DFT results

Calculations on As substituting for S (site 5 of 5) in Zn6S5Se (P3m1) (1 in 20) with LDA (remark: doubtful: the moment doesn't fit the electron count, so bands are partly filled on this k-mesh) yield a total magnetization of the cell of 0.554 μ_B and a largest atomic spin magnetic moment of 0.269 μ_B.

With PBE, we obtain for Sr2Bi2O4BrCl (Amm2) an εs of 18.6.

Calculations on Hf2TaC3 (P-3m1) with SevenNet-l3i5 (machine-learned potential) yield a bulk modulus of 266 GPa.

Calculations on a (100) surface slab of IrCoGeSi (around 14 Å in thickness, indices relative to the ordered structure's axes, outermost Ge exchanged for Ta) with r2SCAN yield a DOS within ~0.2 eV of EF of 0.426 states/eV per atom.